Computed values

We ran ωB97X-D3(BJ) on the gas-phase proton-transfer reaction NbBr5 + HCOOH → Nb(HCOO)Br4 + HBr and found that its Nb-Br distance (reacting bond in the first reactant) is 2.45 Å, its Nb-Br Mayer bond order (reacting bond in the first reactant) is 1.16, its Hirshfeld charge on the Nb in the first reactant is 0.61 e, its H-O distance (reacting bond in the second reactant) is 0.97 Å and its H-O Mayer bond order (reacting bond in the second reactant) is 0.95.
We ran ωB97X-D3(BJ) on the gas-phase ligand-exchange reaction NbBr5 + AlCl3 → NbBr4Cl + AlBrCl2 and found that its Nb-Br distance (reacting bond in the first reactant) is 2.45 Å, its Nb-Br Mayer bond order (reacting bond in the first reactant) is 1.16, its Hirshfeld charge on the Nb in the first reactant is 0.61 e, its Al-Cl distance (reacting bond in the second reactant) is 2.07 Å, its Al-Cl Mayer bond order (reacting bond in the second reactant) is 1.27 and its Hirshfeld charge on the Al in the second reactant is 0.54 e.
When the gas-phase ligand-exchange reaction NbBr5 + AlH3 → NbHBr4 + AlH2Br is calculated with ωB97X-D3(BJ), the Nb-Br distance (reacting bond in the first reactant) is 2.45 Å, the Nb-Br Mayer bond order (reacting bond in the first reactant) is 1.16, the Hirshfeld charge on the Nb in the first reactant is 0.61 e, the Al-H distance (reacting bond in the second reactant) is 1.59 Å, the Al-H Mayer bond order (reacting bond in the second reactant) is 0.95 and the Hirshfeld charge on the Al in the second reactant is 0.49 e.
When the prereaction complex for the insertion NbBr5(g) + SiCl2(g) → Nb(SiBrCl2)Br4(g) (calculated as a singlet) is calculated with ωB97X-D3(BJ), the Nb-Br distance (bond that the reaction breaks) is 2.48 Å, the Nb-Br Mayer bond order (bond that the reaction breaks) is 1.13, the Nb-Si distance (bond that the reaction forms) is 2.66 Å, the Nb-Si Mayer bond order (bond that the reaction forms) is 0.69, the Si-Br distance (bond that the reaction forms) is 3.29 Å and the Si-Br Mayer bond order (bond that the reaction forms) is 0.03.